{"formula": "gaseous GaClBr2", "case": "name: dibromochlorogallium", "xc": "ωB97M-V//ωB97X-D3(BJ)", "vertical ionization energy [eV]": 11.07}
{"formula": "gaseous SnH3(vinyl)", "case": "name: trihydrido(vinyl)tin", "xc": "B2GP-PLYP-D3(BJ)//ωB97X-D3(BJ)", "remark": "not checked against measurements", "vertical ionization energy [eV]": 10.16, "adiabatic ionization energy (the cation is rearranged) [eV]": 7.69}